{"formula": "gaseous Sc(OH)2", "case": "name: dihydroxoscandium", "xc": "binary-encounter-Bethe (BEB) theory on G0W0 levels//ωB97X-D3(BJ)", "remark": "not checked against measurements", "maximum total electron-impact ionization cross section [Å²]": 8.75, "peak position of the electron-impact ionization cross section [eV]": 78}
{"formula": "adsorbate-free β-Si3N4(0001)", "case": "Si atom (in Cl2HSi; bonded to H and 2 Cl, and to N of the surface) of reacted SiHCl3 (split into Cl2HSi (on N and Si) and Cl (on Si)), areal coverage of 0.67 per square nanometer", "xc": "r2SCAN ΔSCF on r2SCAN+rVV10 geometries", "remark": "its lab check passed, but had no case like this; the surface is metastable, as it has a lower form; other products may be lower", "Si 2p3/2 binding energy (referenced to the vacuum level of the adsorbate-free surface, calibrated to one measured line) [eV]": 108.40, "Si 2p3/2 chemical shift referenced to the substrate's own Si 2p3/2 line [eV]": 1.59, "Si 2p3/2 core-level shift excluding final-state screening, relative to the same line of the substrate [eV]": 1.45, "Si 2p3/2 XPS shift due to final-state effects, measured from the substrate's own peak [eV]": 0.14}
{"formula": "single Sn atom adsorbed at a close-packed step of Rh(100)", "xc": "RPBE", "remark": "the same calculation in r2SCAN+rVV10 missed its lab check on metal adatoms", "adsorption energy at the step foot, relative to the free atom (negative = bound) [eV]": -4.922}
{"formula": "substitutional Ag on the Al site at the Σ3 (111)[1-10] symmetric tilt grain boundary of CsCl-type RuAl", "case": "solute at the most compressed Al site of the GB, 1 atom per 0.62 nm²", "xc": "DFT (r2SCAN)", "remark": "not checked against measurements", "segregation energy E_seg (zero: solute substituting in bulk RuAl, negative: bound) [eV]": -0.59}
{"formula": "adsorbed MoOF4 on Mo(110) with preadsorbed CO at 10.7 per nm²", "case": "slab cell with a surface area of 1.12 nm²", "xc": "r2SCAN+rVV10//rev-vdW-DF2", "remark": "a rough estimate, and no saddle; the path's top lies elsewhere", "E_pen through the adlayer (relative to the gas phase) [eV]": -0.16}
{"formula": "cubic InAs", "sg": "No. 216", "case": "under uniaxial compression along [100], all other stress components relaxed", "xc": "DFT (r2SCAN)", "compressive Cauchy stress at a compressive strain of 0.8% [GPa]": 0.40, "compressive Cauchy stress at a compressive strain of 2% [GPa]": 0.97, "compressive Cauchy stress at a compressive strain of 4% [GPa]": 1.83, "compressive Cauchy stress at a compressive strain of 6% [GPa]": 2.60, "compressive Cauchy stress at a compressive strain of 8% [GPa]": 3.26, "compressive Cauchy stress at a compressive strain of 10% [GPa]": 3.83}
{"formula": "single Al adatom at a type-A step edge (square microfacet) of Zn(0001)", "xc": "transition-state theory on RPBE with r2SCAN+rVV10's prefactor", "remark": "the same calculation in r2SCAN+rVV10 missed its lab check on barriers; the adatom is metastable, as it's lower once it enters or rearranges the surface; only a scale, as the barrier is under 3 kT", "on-terrace surface-diffusion hopping rate per path at 25 °C [s⁻¹]": 2.3e+12, "on-terrace surface-diffusion hopping rate per path at 100 °C [s⁻¹]": 2.4e+12, "on-terrace surface-diffusion hopping rate per path at 250 °C [s⁻¹]": 2.4e+12, "on-terrace surface-diffusion hopping rate per path at 400 °C [s⁻¹]": 2.5e+12}
{"formula": "wurtzite AlN", "sg": "No. 186", "case": "(Sc_Al–Ti_Al) defect complex, charge 0, spin 1/2, about Cs symmetry, nucleus: Al with 4 N at 1.87 to 1.89 Å, 3.23 Å from the atom with the most spin, mean of 2 alike", "xc": "r2SCAN on HSE06 geometries", "quadrupole coupling constant CQ(²⁷Al) [MHz]": -2.13, "∫(ρ↑ − ρ↓) dV over the atom's Voronoi cell [electrons]": 0.004}
{"formula": "GaN(0001) with three F for every four top Ga atoms", "case": "ligand transfer F* + SiCl4 → Cl* + SiFCl3, which hands Cl to a top Ga atom (originally bonded to 3 N and 3 F), 1.40 nm² slab cell", "xc": "r2SCAN+rVV10", "remark": "not checked against measurements; the polar slab has an unscreened field", "E_ads before reaction (negative = bound) [eV]": -0.99, "reaction energy from the separated reactants to the separated products, in the surface's lowest form found [eV]": -0.99}
{"formula": "O vacancy with added F near the interface of SiO2 on the (001) surface of Si (model 3)", "case": "1.8 Å from interface 1 on the amorphous SiO2 side", "xc": "hybrid DFT (HSE06)", "remark": "one site in one model", "total spin magnetisation in charge state +1 [μ_B]": 0.00, "shortest interatomic distance from the F atom to a bonded neighbour, Si, charge state +1 [angstrom]": 1.682, "IAO charge of the F atom, charge state +1 [e]": -0.48}
{"formula": "interstitial O near the a-Al2O3/a-InGaZnO4 interface", "case": "in a-InGaZnO4, 0.5 Å from interface 2, nearest neighbours 1 O + 1 Zn (q = +2) and 1 Al + 2 In + 1 Zn (q = -2)", "xc": "TASK", "remark": "one site in one model; the glass itself may hold the carrier; includes a wider rearrangement of the stack; not converged with the cell's size; its depth differs with its charge; the same calculation in HSE06 missed its lab check", "(+1/-2) charge transition level above the VBM of amorphous InGaZnO4 [eV]": 0.49}
{"formula": "fluorinated (001)-oriented m-HfO2 slab with 7.6 bridge-bonded F atoms per nm²", "case": "surface Hf atom (bonded to 4 O and 2 F, and to O of the adsorbate; 1.0 Å below the adsorbate-free surface's top heavy atom; one of 2 alike) beside reacted Si(OEt)4 (split into C6H15O3Si (on Hf and O) and C2H5O (on Hf)), areal coverage of 0.95 per square nanometer", "xc": "HSE06 ΔSCF on r2SCAN+rVV10 geometries", "remark": "its lab check passed, but had no case like this; one of several forms of this termination; the surface is metastable, as it has a lower form; its calibration, in a metal, may not carry over; other products may be lower; less sure for a transition metal in a compound", "Hf 4f7/2 binding energy (referenced to the vacuum level of the adsorbate-free surface, calibrated to one measured line) [eV]": 22.82}
{"formula": "H loss from SiH3Cl* to give SiH2Cl* and H* on the Si-terminated (112) facet of tetragonal-phase MoSi2 already carrying 19.4 Mo adatoms per nm²", "case": "slab cell with a surface area of 1.24 nm²", "xc": "optB88-vdW//rev-vdW-DF2", "remark": "the same calculation in rev-vdW-DF2 missed its lab check on clean surfaces' barriers; the path may rise further; only an estimate, as no saddle converged", "transition-state energy referenced to the vapor-phase reactant [eV]": -0.73}
{"formula": "H_i near the SiO2/GaN interface, both polar faces of GaN", "case": "interface 1: amorphous SiO2 on the (0001) Ga-terminated face of GaN, site 1.8 Å into the SiO2, bonded to 1 O at q = +1, to 1 Si at q = -1", "xc": "DFT (r2SCAN)", "remark": "one site in one model; shallow levels aren't counted; includes a wider rearrangement of the stack; its depth differs with its charge", "energetically favoured charge state with EF at the top of the GaN valence band [e]": 1, "q (EF at GaN CBM) [e]": -1}
{"formula": "hexagonal MoP (0001)", "sg": "No. 187", "case": "WC-type structure, 15.9 Å slab, cut between atomic planes 1.59 Å apart, with P outermost on one side and Mo on the other, reconstructed in a cell of 6.47 × 6.47 Å at 60°, on the side cut with P outermost, for the P atom 0.01 Å below the outermost atom", "xc": "DFT (r2SCAN)", "QTAIM atomic charge [e]": -0.39, "nearest P–Mo separation [angstrom]": 2.433}
{"formula": "silicon-rich a-SiN:H ([H] = 13 at.%, cell composition Si52N56H16)", "case": "one NH3 molecule, solute at rest in its lowest-energy site in one amorphous cell, centred 2.31 Å from the nearest atom of the solute-free host, minimum solute–host separation r(N–Si) = 1.99 Å", "xc": "r2SCAN+rVV10", "remark": "the glass is a bond-switching model; for the intact gas, which may also react with the glass", "maximum guest harmonic frequency in the frozen-host approximation [cm-1]": 3500, "2nd highest harmonic vibrational wavenumber of the guest in the rigid glass [cm-1]": 3440, "3rd highest harmonic frequency of the guest (host atoms fixed) [cm-1]": 3300, "4th largest harmonic wavenumber of the guest species with the host immobilized [cm-1]": 1630, "5th largest harmonic wavenumber of the guest species with the host immobilized [cm-1]": 1580, "6th largest harmonic wavenumber of the guest species with the host immobilized [cm-1]": 1280}
{"formula": "quartz-type GeO2", "case": "(V_Ge–V_O) defect complex, charge -2, atom: O with 1 Ge at 1.68 Å, 2.0 Å from the defect", "xc": "r2SCAN ΔSCF", "remark": "such values missed their lab check", "screening contribution to the O 1s binding-energy shift with respect to the pristine crystal [eV]": -0.42}
{"formula": "a-In-Ga-O (cation ratio In:Ga = 2:1)", "case": "In atom (bonded to 6 O at 2.04 to 2.53 Å), defect-free, melt-quenched sample 6", "xc": "DFT (r2SCAN)", "remark": "such values missed their lab check, which had only other elements; a learned potential made the glass", "indium-115 quadrupolar coupling C_Q [MHz]": 435, "EFG tensor asymmetry": 0.13}
{"formula": "an O vacancy near the interface of orthorhombic HfO2(100) on amorphous SiO2", "case": "5.7 Å into the orthorhombic HfO2 from interface 2, at a site bonded to 3 Hf", "xc": "hybrid DFT (HSE06)", "remark": "one site in one model; a nearby site is lower; a lower state of another sort isn't counted; this method missed its lab check", "vertical +2 → +1 transition level above the valence band maximum of orthorhombic HfO2 [eV]": 4.94, "E_relax after vertical transition (+2 → +1) [eV]": 1.26, "vertical +1 → +2 transition level above the valence band maximum of orthorhombic HfO2 [eV]": 2.42, "E_relax after vertical transition (+1 → +2) [eV]": 1.26, "configuration coordinate displacement ΔQ for the +2/+1 transition [amu^½ Å]": 4.4}
{"formula": "N vacancy close to the GaN(0001)/Al2O3 interface", "case": "in the GaN, 6.2 Å away from interface 2 with Al2O3, nitrogen face (000-1)", "xc": "hybrid DFT (HSE06)", "remark": "one site in one model; this method missed its lab check", "+3/+1 CTL relative to the GaN VBM [eV]": 0.39, "+1/0 CTL relative to the GaN VBM [eV]": 3.01, "0/-1 CTL relative to the GaN VBM [eV]": 3.11}
{"formula": "unsupported 8-cation-layer (011) slab cleaved from ferroelectric o-Hf0.5Zr0.5O2 (Pca21)", "case": "polar axis c, Hf and Zr in alternate planes, with 1 × (O added as a peroxide) on each face per 37 Å² cell, faces named by its polarization as cut", "xc": "r2SCAN+rVV10", "remark": "not checked against measurements; the film left that phase as it relaxed, and what it became depends on the search; the bare film is only metastable", "oxygen adsorption energy E_ads per adatom in the peroxo configuration, with respect to the clean film and O2 (exothermic if negative) [eV]": -0.811}
{"formula": "LiNbO3-type LiTaO3", "case": "Cl_i defect", "xc": "hybrid DFT (HSE06)", "remark": "a lower state may be missing; the guest may have taken a host atom's site; an unsure finite-size correction; the host's gap is unsure; this method missed its lab check", "(5+/3+) level relative to the valence band maximum [eV]": 1.33, "(5+/3+) level's depth below the conduction band minimum [eV]": 4.09}
{"formula": "an N vacancy with added 2 H near the interface of Al2O3 on Al0.25Ga0.75N(0001)", "case": "1.5 Å into the Al0.25Ga0.75N from interface 1, the Ga face, (0001), of Al0.25Ga0.75N against Al2O3", "xc": "hybrid DFT (HSE06)", "remark": "one site in one model; the defect moves or rebonds away from this site; includes a wider rearrangement of the stack; a lower state of another sort isn't counted; an unsure charge correction; its depth differs with its charge; not checked against measurements", "binding energy of 2 H relative to free atoms (positive = bound), in charge state +3 before and after [eV]": 3.89, "binding energy vs. 2 free H atoms (bound if > 0), Fermi energy at the centre of the Al0.25Ga0.75N gap [eV]": 3.89}
{"formula": "a-Ga-Zn-O (cation ratio Ga:Zn = 2:1)", "case": "O atom (bonded to 2 Ga and 1 Zn; to 2 Ga without the defect; 3.54 Å from the defect) at an O vacancy (charge +2; the missing O was bonded to 2 Ga and 1 Zn; nearest metals Ga at 1.9 Å, Ga at 2.2 Å, Zn at 2.5 Å, Ga at 3.4 Å and Ga at 3.5 Å)", "xc": "DFT (r2SCAN)", "remark": "not checked against measurements; a learned potential made the glass; without the cell's charged background, about 0.2 eV higher per unit of positive charge; with the core hole its sign may differ", "ΔEB(O 1s, initial state) with respect to the pristine-film O average [eV]": 0.10, "change in the atom's initial-state O 1s binding energy on introducing the defect [eV]": 0.75}